Calculated properties

[r²SCAN+rVV10] Ra2Ca2Hg (Immm): density = 5.27 g/cm³, cohesive energy = 1.87 eV/atom
[r²SCAN+rVV10] cesium tin fluoride CsSnF3 (R3c): density = 4.65 g/cm³, energy above competing phases = 53 meV/atom, cohesive energy = 4.09 eV/atom
[DFT (r2SCAN)] rubidium thorium fluoride Rb2ThF6 (P-62m): density = 5.50 g/cm³, energy above competing phases = -25 meV/atom, cohesive energy = 5.29 eV/atom
[rev-vdW-DF2] KNaZn2P2 (Pmma): density = 3.16 g/cm³, energy above competing phases = 17 meV/atom
[DFT (PBEsol)] AsLiSnTe (Pca21): density = 4.72 g/cm³
[DFT (r2SCAN)] lanthanum aluminum carbide LaAl2C2 (P-3m1): density = 5.14 g/cm³, energy above competing phases = -12 meV/atom, cohesive energy = 5.62 eV/atom, states at Fermi level = 0.22 per eV per atom
[DFT (r2SCAN)] tungsten osmium aluminum silicide W3OsAl2Si6 (P4/mmm): density = 9.86 g/cm³, energy above competing phases = 25 meV/atom, cohesive energy = 5.97 eV/atom, states at Fermi level = 0.10 per eV per atom
[DFT (r2SCAN)] intermetallic Li2CuPb (F-43m): density = 7.24 g/cm³, energy above competing phases = 44 meV/atom, cohesive energy = 2.70 eV/atom, states at Fermi level = 0.25 per eV per atom
[r²SCAN+rVV10] GeHgTe4Tl2 (I-42m): density = 7.84 g/cm³, energy above competing phases = -15 meV/atom, cohesive energy = 2.68 eV/atom
[DFT (r2SCAN)] sodium barium boride Na23Ba6B30 (Pmmm): density = 2.09 g/cm³, energy above competing phases = 30 meV/atom, cohesive energy = 4.04 eV/atom, states at Fermi level = 0.20 per eV per atom
[DFT (r2SCAN)] Li2Tm3PS4 (P3m1): density = 5.40 g/cm³, energy above competing phases = 23 meV/atom
[DFT (r2SCAN)] NaBeAs (P63/mmc): density = 3.17 g/cm³, energy above competing phases = -112 meV/atom, cohesive energy = 3.12 eV/atom; vs experimental value: density 3.16 g/cm³ (Ni2In type, directly measured density)
[r²SCAN+rVV10] Cs2MgSnCl6 (Fm-3m): density = 3.51 g/cm³, energy above competing phases = 20 meV/atom, cohesive energy = 3.49 eV/atom
[DFT (r2SCAN)] thallium lead antimonide Tl2PbSb (P4/nmm): density = 9.87 g/cm³, energy above competing phases = 44 meV/atom, states at Fermi level = 0.36 per eV per atom
[rev-vdW-DF2] F6H3N (R3): density = 1.77 g/cm³, energy above competing phases = 48 meV/atom
[DFT (r2SCAN)] BCMg2 (P63/mmc): density = 2.56 g/cm³, energy above competing phases = 213 meV/atom, cohesive energy = 4.24 eV/atom, states at Fermi level = 0.25 per eV per atom
[r²SCAN+rVV10] I2Mg9Se8 (R-3m): density = 4.34 g/cm³, energy above competing phases = 11 meV/atom, cohesive energy = 3.57 eV/atom
[DFT (r2SCAN)] Fe2GeSbTc4 (R-3m): density = 10.20 g/cm³, energy above competing phases = 66 meV/atom, cohesive energy = 5.10 eV/atom, states at Fermi level = 0.63 per eV per atom
[r²SCAN+rVV10] cubic BaCl2 (Fm-3m): density = 3.57 g/cm³, energy above competing phases = 15 meV/atom, cohesive energy = 4.63 eV/atom; vs experimental value: BaCl2 (Pnma): cohesive energy 1282 kJ/mol (298 K, standard enthalpy of atomisation); BaCl2 (orthorhombic C23, Pnma): density 3.888 g/cm³
[DFT (r2SCAN)] tin niobium sulfide SnNbS2 (P63/mmc): density = 5.43 g/cm³, states at Fermi level = 0.29 per eV per atom; vs experimental value: density 5.51 g/cm³ (X-ray density, X-ray powder diffraction)
[DFT (r2SCAN)] intermetallic LiHg3 (Pm-3m): density = 11.61 g/cm³, energy above competing phases = 27 meV/atom, cohesive energy = 0.93 eV/atom, states at Fermi level = 0.33 per eV per atom
[DFT (r2SCAN)] sodium europium platinum boride NaEuPt6B2 (P6/mmm): density = 14.73 g/cm³, energy above competing phases = 10 meV/atom, cohesive energy = 5.63 eV/atom, states at Fermi level = 0.56 per eV per atom
[r²SCAN+rVV10] BrI3Sn2 (R-3m): density = 4.89 g/cm³, energy above competing phases = 26 meV/atom, cohesive energy = 2.71 eV/atom
[r²SCAN+rVV10] sulvanite Cu3NbS4 (P-43m): density = 4.25 g/cm³, energy above competing phases = -43 meV/atom, cohesive energy = 4.62 eV/atom
[DFT (PBE)] Re2AlSi2 (I4/mmm): density = 11.13 g/cm³, energy above competing phases = 32 meV/atom, cohesive energy = 6.02 eV/atom, states at Fermi level = 0.59 per eV per atom
[DFT (r2SCAN)] calcium palladium germanide Ca4Pd7Ge6 (I4/mmm): density = 6.81 g/cm³, energy above competing phases = 52 meV/atom, cohesive energy = 4.27 eV/atom, states at Fermi level = 0.51 per eV per atom
[DFT (r2SCAN)] lithium nickel oxide LiNiO2 (C2/m): density = 4.87 g/cm³, energy above competing phases = 6 meV/atom, cohesive energy = 4.53 eV/atom; vs experimental value: LiNiO2 (layered, R-3m): density 4.7 g/cm³
[r²SCAN+rVV10] CIY2 (P63/mmc): density = 5.87 g/cm³, energy above competing phases = -39 meV/atom, cohesive energy = 5.43 eV/atom, states at Fermi level = 0.55 per eV per atom
[DFT (r2SCAN)] nickel zirconium nitride NiZrN (P4/nmm): density = 7.61 g/cm³, energy above competing phases = 87 meV/atom, cohesive energy = 6.26 eV/atom, states at Fermi level = 0.52 per eV per atom
[r²SCAN+rVV10] BaIn2Te4 (Cccm): density = 5.51 g/cm³, energy above competing phases = -57 meV/atom, cohesive energy = 3.46 eV/atom
[DFT (r2SCAN)] sodium palladium fluoride Na2PdF (R-3m): density = 4.76 g/cm³, energy above competing phases = 107 meV/atom, states at Fermi level = 0.14 per eV per atom
[optB86b-vdW] cadmium tin iodide CdSnI4 (Pmma): density = 5.23 g/cm³, energy above competing phases = 38 meV/atom